Calculated properties

Within r²SCAN with semicore states, a Ga atom (bonded to 4 O at 1.83 to 1.88 Å) in amorphous InGaZnO4 (cooled at 3 K/ps) (defect-free, quenched sample 5) (remark: such values missed their lab check; a learned potential made the glass) is found to have a gallium-71 quadrupolar coupling C_Q of 13.5 MHz.